Calculated properties

Task: estimate the r2SCAN result for a (10-10) surface slab of Sc3Ga (thickness ≈ 11 Å, Ti substituted for the outermost Sc).
Answer: net moment 0.9 μB per atom

Task: estimate the r2SCAN+SOC result for a (1 1 0) slab of YPtPdIn (F-43m) (film 9.5 angstroms in thickness).
Answer: surface energy 1.1 J/m²

Q: What does mTASK give for a (1 1 0) slab of silicon (C2/m) (H-passivated thin film, t = 10.8 Å)?
A: The electron affinity is 2.8 eV.

Q: What does WC give for a (0001) film of MgAg3 (about 7 Å thick, with Cd for the outermost Ag)?
A: The density of states within about 0.2 eV of the Fermi level is 0.415 states/eV per atom.

Task: estimate the HSE06 result for Ti substituting for Ge in Zr3GeO8 (I-42m) (1 in 4).
Answer: calculated widest gap near the Fermi level 5.415 eV and calculated gap between filled and empty levels 5.415 eV

Q: What does r2SCAN give for a (10-11) slab of Fe3Ge2 (R-3m) (film 8.3 angstroms in thickness)?
A: The net moment is 1.5 μB per atom.

Q: What does PBEsol give for a neutral Sc-on-Rh antisite defect (Sc_Rh) in ScNbRuRh (F-43m) (calculated in a cell of 32 atoms)?
A: The density of states within about 0.4 eV of the Fermi level is 0.841 states/eV per atom.

Q: What does r2SCAN give for Ir2Co5 (R-3m)?
A: The net moment is 1.5 μB per atom.

Task: estimate the r2SCAN result for a (0 0 1) slab of CoCu2 (P2/m) (film 18.5 angstroms in thickness).
Answer: calculated band gap 0.0 eV

Q: What does mBEEF give for B5N4P (I-4)?
A: The hole mass (harmonic mean over directions) is 0.551 m_e.

Q: What does optB86b-vdW give for the (001) surface of ZnTiO3 (P-1) (10.0 Å film)?
A: The calculated band gap is 3.0 eV.
Measurements on bulk ZnTiO3 (R-3) find a band gap of 3.1 eV.

Task: estimate the MACE-MPA-0 (machine-learned potential) result for a neutral Ge vacancy (V_Ge) (4-fold site) in LaPtGe2 (P2_1/m) (pure-element reservoirs, 32-atom supercell).
Answer: defect formation energy 1.4 eV

Q: What does vdW-DF-cx give for a (010) film of Pd8AgZn2 (about 10 Å thick (on the ordered crystal's own axes))?
A: The density of states within about 0.2 eV of the Fermi level is 1.050 states/eV per atom.

Q: What does HSEsol give for substitutional Ba on the Gd site (Ba_Gd) in Pu2C3-type gadolinium sesquicarbide (Ba doping level: 12.5%)?
A: The density of states within about 0.4 eV of the Fermi level is 0.299 states/eV per atom, the spin polarisation near the Fermi level is -12.20 %, the net spin moment of the cell is 51.67 μB and the largest spin moment on one atom is 7.141 μB.

Task: estimate the PBEsol result for a neutral Cd vacancy (V_Cd) (site 1 of 2) in cadmium(II) oxide (P6_3mc) (calculated in a cell of 32 atoms) (remark: doubtful: the moment doesn't fit the electron count, so bands are partly filled on this k-mesh).
Answer: net spin moment of the cell 1.221 μB and largest spin moment on one atom 0.342 μB

Task: estimate the PBEsol result for a (11-20) slab of ordered ZnW0.5Mo0.5N2 (P-6m2) (film 5.8 angstroms in thickness).
Answer: surface energy 2.6 J/m²